{"compound": "amorphous In-Ga-Zn oxide (In:Ga:Zn = 1:3:6)", "system": "O atom (neighbours Ga at 1.86 Å (which has 4 O), Ga at 1.89 Å (4 O), In at 2.17 Å (7 O); 3.36 Å from the defect) at an O vacancy (charge +2; the missing O was bonded to 1 Ga and 2 Zn; nearest metals Zn at 2.3 Å, Zn at 2.4 Å, Zn at 2.9 Å, Ga at 3.0 Å and Ga at 3.1 Å)", "method": "HSE06 on r2SCAN geometries", "remark": "such values missed their lab check; a learned potential made the glass; includes a lasting rearrangement of the glass", "¹⁷O quadrupole coupling C_Q (eQV_zz/h) [MHz]": 4.74, "electric field gradient asymmetry parameter": 0.56}
{"compound": "monoclinic ZrO2", "space_group": "P21/c", "system": "Nb on Zr's site next to interstitial F, charge -1, spin 1/2, about C1 symmetry, nucleus: Zr with 7 O at 2.05 to 2.30 Å, 3.38 Å from the atom with the most spin", "method": "HSE06 hybrid DFT", "remark": "hardly checked against measurements for such a metal; the isotropic part is numerically unsure by about 3 MHz; the isotropic part lacks core polarization", "smallest-magnitude principal value of the ⁹¹Zr hyperfine tensor [MHz]": -4.41, "intermediate-magnitude principal value of the ⁹¹Zr hyperfine tensor [MHz]": -5.24, "zirconium-91 principal hyperfine coupling (largest in magnitude) [MHz]": -6.00}